DFT results

Crystal & Space group & Case & Functional & Remark & Result \\
\hline
PtCu3Zn4 & Pmma, #51 & - & DFT (r2SCAN) & - & unit cell dimension a 8.581 Å; b-axis length 5.491 Å; lattice parameter c 4.409 Å \\
Ca2NbN3 & C2/c, #15 & - & PET-OMat-S (machine-learned potential) & - & polycrystalline shear modulus in the Voigt-Reuss-Hill approximation 51.69 GPa; modulus of elasticity (Hill average) 135.1 GPa; Poisson's ratio (Voigt–Reuss–Hill average) 0.307; aggregate compressional wave velocity VP 6.993 km s⁻¹; polycrystalline shear wave velocity 3.690 km s⁻¹; Debye temperature ΘD from the average sound velocity 490.7 K \\
TaNb14Rh & P4/mmm & neutral Rh-on-Nb antisite (site 5 of 5), 32-atom cell, from the pure elements & PET-OMat-S (machine-learned potential) & - & defect formation enthalpy ΔHf -0.75 eV \\
(100)-oriented IrGe surface & Pnma, #62 & 8.3 Å slab & SOGGA & doubtful: it includes the strain energy of another functional's geometry & surface energy γ 2.50 J/m² \\
BaGeAs2O8 & C2/m, #12 & Ge_i[0] center, supercell of 36 atoms & DFT-PBEsol & - & calculated widest gap in the density of states around EF 1.810 eV; calculated HOMO-LUMO energy gap ΔEHL 1.810 eV \\
Ni2AgCu5 & Pmm2 & (110) surface, 8.3 Å film & DFT-PBEsol & - & workfunction 4.97 eV \\
(10-11)-oriented V2S3 surface & R-3c, #167 & 9.3 Å slab & PBEsol+DMFT & - & maximum long-time d-shell magnetic moment in the paramagnetic phase 1.151 Bohr magnetons; highest instantaneous on-site magnetic moment of the d electrons 2.058 Bohr magnetons; mass enhancement factor 2.165 \\
AgZn2AlS4 & I-42m, #121 & - & PET-OMat-S (machine-learned potential) & - & formation energy from the elements -0.79 eV/atom \\